Formula & Space group & System & measured & Functional & Remark & Work function [eV] \\
\hline
CaTl$_{3}$ intermetallic & Pm$\bar{3}$m & (111) slab, 22.0 Å slab & - & rMS-RPBEl & - & 3.4 \\
tin manganese telluride Sn$_{2}$MnTe$_{4}$ & C2/m & (100) slab, 13.5 Å slab & - & DFT-LDA & - & 4.5 \\
CaYRh$_{2}$ intermetallic & P4/mmm & (110) slab, 4.8 Å slab & - & r²SCAN+D3(BJ)-ATM & - & 3.2 \\
IrGeP & Pmn21 & (100) surface, 10.1 Å film & - & r²SCAN & - & 4.8 \\
Pd$_{7}$Ag$_{6}$ intermetallic & R$\bar{3}$m & (10$\bar{1}$1) slab, 4.4 Å slab & - & HSE12s & - & 4.5 \\
Rh$_{4}$NiIn$_{5}$ intermetallic & P4/mmm & (110) slab, 4.4 Å slab & - & r²SCAN+rVV10 & - & 4.6 \\
Ta$_{2}$WMn intermetallic & Pmma & (001) slab, 8.8 Å slab & - & HSE & doubtful & 5.0 \\
AlB2-type vanadium diboride(10$\bar{1}$1) surface & P6/mmm & 7.8 Å slab & VB2 (P6/mmm): work function 3.88 eV (probably effective work function, type uncertain, thermionic emission) & r²SCAN & - & 4.6 \\
yttrium tantalum nitride YTaN$_{2}$ & P6$_{3}$/mmc & (11$\bar{2}$0) slab, 7.9 Å slab & - & GGA-PBEsol & - & 3.3 \\
MnCo$_{2}$Al$_{3}$ intermetallic & P4/mmm & (110) slab, 8.0 Å slab & - & r²SCAN & doubtful & 4.8 \\
Pd$_{3}$Au$_{2}$Al intermetallic & Cmmm & (010) slab, 18.6 Å slab & - & DFT-LDA & - & 5.1 \\
Ag$_{4}$ZnIn$_{2}$ intermetallic & C2/m & (100) slab, 17.4 Å slab & - & BEEF-vdW & - & 4.2 \\
Nb$_{8}$V$_{2}$Mo intermetallic & - & (100) slab, ≈8-Å-thick layer with the outermost V substituted by W, indices in the ordered crystal's lattice basis & - & optB88-vdW & - & 4.4 \\
iron telluride Fe$_{2}$Te & P$\bar{3}$m1 & 2D sheet, thickness 1 layer & - & DFT-LDA & doubtful & 4.4 \\
BaMnP & P4/nmm & (100) surface, 7.5 Å film & - & r²SCAN & - & 2.9 \\
Heusler TiPd$_{2}$Al(110) surface & - & 15.3 Å slab & - & SOGGA & - & 4.3 \\
NbRh2Al & P4/mmm & (110) surface, 4.1 Å film & - & r²SCAN & - & 4.5 \\
hafnium titanium silicide HfTiSi & - & (101) slab, ≈10-Å-thick layer with the outermost Ti substituted by Zr, indices in the ordered crystal's lattice basis & - & r²SCAN & - & 3.3 \\
Sc3Pd2In3 & P-62m & (10-10) surface, 12.8 Å film & - & r²SCAN & - & 3.6 \\
strontium yttrium copper oxide Sr$_{2}$YCu$_{3}$O$_{6}$ & P4/mmm & (101) slab, 10.7 Å slab & - & HSE & doubtful & 3.7 \\
Au2InSn & R3m & (11-20) surface, 4.0 Å film & - & HISS & - & 4.4 \\
SiTe (silicon monotelluride) & R$\bar{3}$m & 2D sheet, 3-layer & - & rev-vdW-DF2 & doubtful & 4.1 \\
yttrium rhodium aluminum germanide Y$_{2}$RhAl$_{4}$Ge$_{2}$ & I4/mmm & (101) slab, 8.1 Å slab & - & HISS & - & 4.0 \\
WSTe & F-43m & (001) surface, 15.2 Å film & - & DFT-LDA & - & 4.9 \\
CaMgYZn & F-43m & (110) surface, 10.4 Å film & - & MS1 & - & 3.4 \\
Rh$_{8}$Pt intermetallic & - & (110) slab, approx. thickness: 11 Å, orientation: {100} (parent cubic basis), substitution: Ir for outermost Rh & - & EV93 & - & 5.0 \\
Ta$_{4}$Ru$_{5}$Zn intermetallic & P4/mmm & (110) slab, 6.7 Å slab & - & HSE & - & 4.8 \\
RhCo2Ni & P4mm & (110) surface, 3.6 Å film & - & r²SCAN & - & 4.7 \\
zirconium selenide Zr$_{2}$Se & P6$_{3}$/mmc & (11$\bar{2}$0) slab, 5.2 Å slab & - & GGA-PBEsol & - & 3.7 \\
ZrNi$_{2}$Cu intermetallic & I4/mmm & (100) slab, 3.8 Å slab & - & HSE03+SOC & - & 3.7 \\
CoPtZn2 & Fm-3m & (110) surface, 8.3 Å film & - & HSE03 & - & 4.6 \\
tantalum tungsten molybdenum carbide TaWMo$_{2}$C$_{4}$ & P3m1 & (11$\bar{2}$0) slab, 7.3 Å slab & - & vdW-DF3-opt2 & - & 4.6 \\